compound & space group & method & formation energy [eV/atom] \\
\hline
Ta3B & R-3c & r²SCAN & -0.14 \\